Computed values

dissociative electron attachment to gas-phase GeF2I2 yielding I⁻ and GeF2I was studied in r2SCAN-D4//ωB97X-D3(BJ) (remark: not checked against measurements), where its thermochemical onset at 0 K equals -0.53 eV. the gas-phase dissociative ionization e⁻ + BCl2(SMe) → BCl2 + SMe⁺ + 2 e⁻ was studied in B2GP-PLYP-D3(BJ)//ωB97X-D3(BJ) (remark: not checked against measurements), where its thermochemical onset at 0 K equals 13.52 eV. Within ωB97M-V//ωB97X-D3(BJ), the gas-phase dissociative electron attachment e⁻ + AlH2Ph → AlHPh⁻ + H (remark: not checked against measurements) is found to have a thermochemical onset at 0 K of 2.43 eV. Within CCSD(T)//ωB97X-D3(BJ), electron-impact ion-pair formation from gas-phase Si2H5Cl giving Si2H5⁺ and Cl⁻ (parent molecule: chlorodisilane) (remark: not checked against measurements) is found to have a thermochemical onset at 0 K of 8.59 eV.